With vdW-DF-C09, we obtain for a HgPd2Pt(010) slab (C2/m, no. 12) (film thickness 4.4 Å) a mean density of states in a window of roughly ±0.2 eV centred on EF of 1.327 states/eV per atom.
Calculations on AlRu2Ta (P4/mmm, no. 123) with PET-OMAD-S (machine-learned potential) yield a heat of formation of -0.66 eV atom⁻¹.
With PBE+D4, we obtain for coloradoite (mercury(II) telluride) an incompressibility of 40 GPa. Experimentally, HgTe (F-43m) has a bulk modulus of 42.3 GPa (zincblende).
Calculations on FePt3 (P4/mmm, no. 123) with DFT (PBE) yield an a-axis length of 3.923 angstrom and a lattice parameter c of 3.875 angstrom.
Calculations on a P-on-S substitution in SSiTh (I4/mmm, no. 139) (1 out of 10) with DFT (PBEsol) yield a substitution energy E_sub of 1.60 eV.
Calculations on an Au4LuZr(100) slab (C2/m, no. 12) (film thickness 4.4 Å) with DFT (r2SCAN) yield a DOS at the Fermi level of 0.798 states/eV per atom.
Calculations on the (100) surface of matlockite-type SrFBr (P4/nmm) (6.3 Å film) with DFT (r2SCAN) yield a surface energy of 0.58 J/m^2.
With PBE+D3, we obtain for an AlB2P3(11-20) slab (P3m1, no. 156) (film thickness 5.1 Å) a work function φ of 5.31 eV.
With DFT (LDA), we obtain for a neutral N interstitial in La2Pd3Pt3 (P-4m2, no. 115) (32-site supercell) (remark: doubtful: the average over energy may be far from the value at the Fermi level itself, and can even change the other way) a mean density of states in a window of roughly ±0.4 eV centred on EF of 0.329 states/eV per atom.
With DFT (LDA), we obtain for F substituting for N (site 3 of 3) in Ti3CN2 (P-1) (1 in 12) a mean density of states in a window of roughly ±0.4 eV centred on EF of 0.357 states/eV per atom.
Calculations on a neutral H vacancy (next to 1 Ca, 1 H and 2 Mg) in CaMg3H8 (Immm) (24-atom cell, from the pure elements) with DFT (PBE) (remark: doubtful: it includes the strain energy of another functional's geometry) yield a formation energy E_f of 1.31 eV.
With DFT (PBE), we obtain for a neutral missing Al atom in AlGa3P4 (Pmm2, no. 25) (32-site supercell) (remark: doubtful: the moment doesn't fit the electron count, so bands are partly filled on this k-mesh) a total spin moment ms of the cell of 1.881 Bohr magnetons and a maximum spin magnetic moment on a single atom of 0.135 Bohr magnetons.
With DFT (PBE), we obtain for a Mo3NaSe3(0001) slab (P63/m, no. 176) (film thickness 6.8 Å) a work function φ of 4.23 eV.
Calculations on chalcopyrite zinc silicon diphosphide with MACE-MPA-0 (machine-learned potential) yield a second-order elastic constant C44 of 57.35 GPa.
With hybrid DFT (HSE06), we obtain for rocksalt muriate of potash (Fm-3m, no. 225) a calculated band gap Eg of 6.66 eV. As measured, it has a band gap of 8.5 eV (rock-salt, approximate).
With DFT (PBEsol), we obtain for a PbSSeSn(11-20) slab (P3m1, no. 156) (film thickness 4.1 Å) an ionization potential (IP) of 4.88 eV.